Computed values

Formula & System & Theory & Remark & Result \\
\hline
isolated S⁰–Ti⁰ atom pair & lowest potential curve found, separated-atom asymptote set to zero & scalar-relativistic LDA & not checked against measurements & two-body interaction energy at 1.6 Å separation -1.736 eV; two-body interaction energy at 1.8 Å separation -5.387 eV \\
an isolated pair of neutral Li and Cr atoms & lowest electronic state found, relative to the separate atoms & scalar-relativistic PBE0 & not checked against measurements & two-body interaction energy at 0.7 Å separation 68.40 eV; two-body interaction energy at 0.8 Å separation 42.59 eV; two-body interaction energy at 0.9 Å separation 26.82 eV; two-body interaction energy at 1 Å separation 17.47 eV; two-body interaction energy at 1.1 Å separation 12.06 eV; two-body interaction energy at 1.2 Å separation 8.586 eV \\
an isolated pair of neutral Si atoms & lowest electronic state found, relative to the separate atoms & scalar-relativistic PBE0 & not checked against measurements & two-body interaction energy at 0.4 Å separation 955.9 eV; two-body interaction energy at 0.45 Å separation 741.0 eV; two-body interaction energy at 0.5 Å separation 551.3 eV; two-body interaction energy at 0.6 Å separation 309.8 eV; two-body interaction energy at 0.7 Å separation 184.3 eV; two-body interaction energy at 0.8 Å separation 115.8 eV \\
isolated P⁰–Mo⁰ atom pair & lowest potential curve found, separated-atom asymptote set to zero & scalar-relativistic r2SCAN & not checked against measurements & two-body interaction energy at 0.5 Å separation 1187.3 eV; two-body interaction energy at 0.6 Å separation 677.6 eV; two-body interaction energy at 0.7 Å separation 417.9 eV; two-body interaction energy at 0.8 Å separation 266.9 eV; two-body interaction energy at 0.9 Å separation 170.8 eV; two-body interaction energy at 1 Å separation 107.9 eV \\
an isolated pair of neutral Cu and Br atoms & lowest electronic state found, relative to the separate atoms & scalar-relativistic MP2 & not checked against measurements & two-body interaction energy at 1.3 Å separation 21.39 eV; two-body interaction energy at 1.4 Å separation 11.79 eV; two-body interaction energy at 1.5 Å separation 5.610 eV; two-body interaction energy at 1.6 Å separation 1.673 eV; two-body interaction energy at 1.8 Å separation -2.241 eV; two-body interaction energy at 2 Å separation -3.462 eV \\
isolated Cu⁰–Rb⁰ atom pair & lowest potential curve found, separated-atom asymptote set to zero & scalar-relativistic PBE0 & not checked against measurements & two-body interaction energy at 0.6 Å separation 966.7 eV; two-body interaction energy at 0.7 Å separation 547.7 eV; two-body interaction energy at 0.8 Å separation 308.6 eV; two-body interaction energy at 0.9 Å separation 182.0 eV; two-body interaction energy at 1 Å separation 111.9 eV; two-body interaction energy at 1.1 Å separation 70.78 eV \\
isolated In⁰–Lu⁰ atom pair & lowest potential curve found, separated-atom asymptote set to zero & scalar-relativistic LDA & not checked against measurements & two-body interaction energy at 2.6 Å separation -1.863 eV \\
isolated Be⁰–Cd⁰ atom pair & lowest potential curve found, separated-atom asymptote set to zero & scalar-relativistic Hartree-Fock & not checked against measurements & two-body interaction energy at 0.9 Å separation 61.04 eV; two-body interaction energy at 1 Å separation 39.77 eV; two-body interaction energy at 1.1 Å separation 26.91 eV; two-body interaction energy at 1.2 Å separation 18.80 eV; two-body interaction energy at 1.3 Å separation 13.45 eV; two-body interaction energy at 1.4 Å separation 9.785 eV \\
an isolated pair of neutral Ne and Al atoms & lowest electronic state found, relative to the separate atoms & scalar-relativistic Hartree-Fock & not checked against measurements; the basis may hold a barely bound electron too tightly & two-body interaction energy at 0.125 Å separation 6879.7 eV \\
isolated Ga⁰–Xe⁰ atom pair & lowest potential curve found, separated-atom asymptote set to zero & scalar-relativistic MP2 & not checked against measurements & two-body interaction energy at 2.2 Å separation 2.645 eV; two-body interaction energy at 2.4 Å separation 1.356 eV; two-body interaction energy at 2.6 Å separation 0.668 eV; two-body interaction energy at 2.8 Å separation 0.300 eV; two-body interaction energy at 3 Å separation 0.108 eV; two-body interaction energy at 3.25 Å separation -0.003 eV \\
an isolated pair of neutral H and Ta atoms & lowest electronic state found, relative to the separate atoms & scalar-relativistic MP2 & not checked against measurements & two-body interaction energy at 0.07 Å separation 7998.3 eV; two-body interaction energy at 0.1 Å separation 4559.7 eV; two-body interaction energy at 0.125 Å separation 3127.4 eV; two-body interaction energy at 0.15 Å separation 2246.5 eV; two-body interaction energy at 0.2 Å separation 1252.9 eV; two-body interaction energy at 0.25 Å separation 757.2 eV \\
isolated H⁰–Xe⁰ atom pair & lowest potential curve found, separated-atom asymptote set to zero & scalar-relativistic r2SCAN & not checked against measurements & two-body interaction energy at 0.05 Å separation 10036.1 eV; two-body interaction energy at 0.07 Å separation 6263.5 eV; two-body interaction energy at 0.1 Å separation 3635.7 eV; two-body interaction energy at 0.125 Å separation 2520.3 eV; two-body interaction energy at 0.15 Å separation 1847.5 eV; two-body interaction energy at 0.2 Å separation 1110.1 eV \\
isolated Ca⁰–Ba⁰ atom pair & lowest potential curve found, separated-atom asymptote set to zero & scalar-relativistic CCSD(T) & not checked against measurements; less sure, as one determinant describes the pair poorly & two-body interaction energy at 2.4 Å separation 3.243 eV; two-body interaction energy at 2.6 Å separation 2.312 eV; two-body interaction energy at 2.8 Å separation 1.767 eV; two-body interaction energy at 3 Å separation 1.453 eV; two-body interaction energy at 3.25 Å separation 1.056 eV \\
isolated Br⁰–Sr⁰ atom pair & lowest potential curve found, separated-atom asymptote set to zero & scalar-relativistic CCSD(T) & not checked against measurements & two-body interaction energy at 0.8 Å separation 413.5 eV; two-body interaction energy at 0.9 Å separation 271.6 eV; two-body interaction energy at 1 Å separation 183.1 eV; two-body interaction energy at 1.1 Å separation 124.7 eV; two-body interaction energy at 1.2 Å separation 86.03 eV; two-body interaction energy at 1.3 Å separation 60.12 eV \\
isolated Rb⁰–Sn⁰ atom pair & lowest potential curve found, separated-atom asymptote set to zero & scalar-relativistic r2SCAN & not checked against measurements & two-body interaction energy at 2.2 Å separation 2.887 eV; two-body interaction energy at 2.4 Å separation 0.999 eV; two-body interaction energy at 2.6 Å separation -0.260 eV; two-body interaction energy at 2.8 Å separation -0.984 eV \\
isolated Zn⁰–Br⁰ atom pair & lowest potential curve found, separated-atom asymptote set to zero & scalar-relativistic CCSD(T) & not checked against measurements & two-body interaction energy at 1.4 Å separation 17.36 eV; two-body interaction energy at 1.5 Å separation 10.41 eV; two-body interaction energy at 1.6 Å separation 5.821 eV; two-body interaction energy at 1.8 Å separation 0.879 eV; two-body interaction energy at 2 Å separation -1.054 eV; two-body interaction energy at 2.2 Å separation -1.619 eV \\
isolated Si⁰–Os⁰ atom pair & lowest potential curve found, separated-atom asymptote set to zero & scalar-relativistic PBE0 & not checked against measurements & two-body interaction energy at 0.6 Å separation 829.1 eV; two-body interaction energy at 0.7 Å separation 489.1 eV; two-body interaction energy at 0.8 Å separation 300.4 eV \\
isolated C⁰–Te⁰ atom pair & lowest potential curve found, separated-atom asymptote set to zero & scalar-relativistic CCSD(T) & not checked against measurements & two-body interaction energy at 1 Å separation 60.37 eV; two-body interaction energy at 1.1 Å separation 37.16 eV; two-body interaction energy at 1.2 Å separation 21.37 eV; two-body interaction energy at 1.3 Å separation 10.87 eV; two-body interaction energy at 1.4 Å separation 4.097 eV; two-body interaction energy at 1.5 Å separation -0.127 eV \\
isolated K⁰–Y⁰ atom pair & lowest potential curve found, separated-atom asymptote set to zero & scalar-relativistic Hartree-Fock & not checked against measurements & two-body interaction energy at 0.25 Å separation 8056.2 eV; two-body interaction energy at 0.3 Å separation 5295.0 eV; two-body interaction energy at 0.35 Å separation 3697.7 eV; two-body interaction energy at 0.4 Å separation 2608.2 eV; two-body interaction energy at 0.45 Å separation 1850.8 eV; two-body interaction energy at 0.5 Å separation 1355.5 eV \\
an isolated pair of neutral Se and Pt atoms & lowest electronic state found, relative to the separate atoms & scalar-relativistic LDA & not checked against measurements; lacks spin-orbit coupling, which matters here & two-body interaction energy at 1.8 Å separation -2.472 eV; two-body interaction energy at 2 Å separation -5.045 eV \\
isolated P⁰–Au⁰ atom pair & lowest potential curve found, separated-atom asymptote set to zero & scalar-relativistic PBE0 & not checked against measurements & two-body interaction energy at 1.2 Å separation 49.80 eV; two-body interaction energy at 1.3 Å separation 30.58 eV; two-body interaction energy at 1.4 Å separation 18.27 eV; two-body interaction energy at 1.5 Å separation 10.30 eV; two-body interaction energy at 1.6 Å separation 5.147 eV; two-body interaction energy at 1.8 Å separation -0.204 eV \\
isolated Ag⁰–Pb⁰ atom pair & lowest potential curve found, separated-atom asymptote set to zero & scalar-relativistic PBE0 & not checked against measurements; lacks spin-orbit coupling, which matters here & two-body interaction energy at 1.2 Å separation 139.9 eV; two-body interaction energy at 1.3 Å separation 90.79 eV; two-body interaction energy at 1.4 Å separation 58.60 eV; two-body interaction energy at 1.5 Å separation 37.72 eV; two-body interaction energy at 1.6 Å separation 24.14 eV; two-body interaction energy at 1.8 Å separation 9.198 eV \\
isolated neutral Co–Co diatomic system & lowest potential curve found, separated-atom asymptote set to zero & scalar-relativistic PBE0 & not checked against measurements & two-body interaction energy at 1.2 Å separation 22.32 eV; two-body interaction energy at 1.3 Å separation 13.07 eV; two-body interaction energy at 1.4 Å separation 7.851 eV; two-body interaction energy at 1.5 Å separation 4.271 eV; two-body interaction energy at 1.6 Å separation 2.210 eV; two-body interaction energy at 1.8 Å separation 0.168 eV \\
an isolated pair of neutral Li and Sc atoms & lowest electronic state found, relative to the separate atoms & scalar-relativistic LDA & not checked against measurements & two-body interaction energy at 1.3 Å separation 5.055 eV; two-body interaction energy at 1.4 Å separation 3.301 eV; two-body interaction energy at 1.5 Å separation 2.186 eV; two-body interaction energy at 1.6 Å separation 1.435 eV; two-body interaction energy at 1.8 Å separation 0.433 eV; two-body interaction energy at 2 Å separation -0.232 eV \\